fluorine-passivated Si(100)-2×1 surface with one fluorine atom on each dimer atom, etch step (*Si)2(*SiF)SiF + CF2(g) → (*Si)2SiF-CF2-*SiF (CF2 inserting into the Si-Si dimer bond), periodic slab with a lateral area of 1.18 nm²; HSE06-D3(BJ)//r2SCAN+rVV10 (remark: r2SCAN+rVV10 missed its lab check on barriers; a barrierless path may exist); barrier height ΔE‡ above the adsorbed pre-reaction complex: 0.27 eV; transition-state energy relative to the separated reactants: 0.00 eV; energy barrier for the reverse reaction: 2.50 eV; E_a,overall (largest value of later-state energy minus earlier-state energy): 0.27 eV
amorphous SiO2 with an OH coverage of 4.1 nm⁻², etch step (*O)2Si(OH)2 + HF(g) → (*O)SiF(OH)2 + *OH (HF breaking the Si-O back bond), Si site, starting Si-O bonds (Å): 1.60, 1.63, 1.64, 1.64, cell 1.45 nm²; rev-vdW-DF2//r2SCAN+rVV10 (remark: r2SCAN+rVV10 missed its lab check on barriers; one patch of a glass that a learned potential made; one site of one small amorphous model; the surface is metastable, as it has a lower form); barrier height measured from the adsorbed state: 1.03 eV; transition-state energy relative to the separated reactants: 0.46 eV
amorphous Si3N4 functionalized with NH2 (4.3/nm²) and NH (4.3/nm²), etch step (*N)2SiF2 + HF(g) + NH3(g) → (*N)SiF3 + *NH + NH3(g) (HF breaking the Si-N back bond, with NH3 as the proton's relay; once the site has reacted with 1 HF), Si center, neighbors before reaction F (1.59 Å), F (1.61 Å), N (1.73 Å) and N (1.75 Å), scission of the 1.75 Å bond, 1.16 nm² cell; rev-vdW-DF2//r2SCAN+rVV10 (remark: r2SCAN+rVV10 missed its lab check on barriers; a lower path may exist; its edge-sharing tetrahedra may be unusually reactive; one patch of a glass that a learned potential made; one site of one small amorphous model; the surface is metastable, as it has a lower form); barrier height ΔE‡ above the adsorbed pre-reaction complex: 1.24 eV; transition-state energy relative to the separated reactants: 0.03 eV; reverse activation energy relative to the adsorbed products: 1.72 eV